First-principles data

compound  system  method  remark  ¹⁷O quadrupole coupling C_Q (eQV_zz/h) [MHz]  EFG asymmetry parameter η
amorphous In-Ga-Zn-O (In:Ga:Zn = 2:1:1)  O atom (bonded to 1 In and 2 Ga at 1.80 to 2.20 Å), defect-free, quenched sample 8  r²SCAN  such values missed their lab check; a learned potential made the glass; the sign means little, as η is near 1  4.77  0.95
amorphous In-Ga-Zn-O (In:Ga:Zn = 3:2:1)  O atom (bonded to 3 In at 2.07 to 2.12 Å), defect-free, quenched sample 3  r²SCAN  such values missed their lab check; a learned potential made the glass  5.72  0.34